First-principles data

Cr<sub>2</sub>CuS<sub>4</sub> in I4<sub>1</sub>/amd, +2% biaxial strain in the (001) plane / PBEsol / lattice constant a: 6.847 Å / lattice constant c: 9.876 Å / density: 4.246 g/cm³ / mean distance to the nearest neighbour: 2.274 Å / shortest distance from S to its first shell of neighbours: 2.244 Å / longest distance from S to its first shell of neighbours: 2.371 Å
O<sub>4</sub>PdPtRb<sub>2</sub> in Amm2 / r2SCAN / lattice constant a: 5.991 Å / lattice constant b: 4.769 Å / lattice constant c: 12.05 Å / density: 5.176 g/cm³ / mean distance to the nearest neighbour: 2.181 Å / shortest distance from O to its first shell of neighbours: 1.964 Å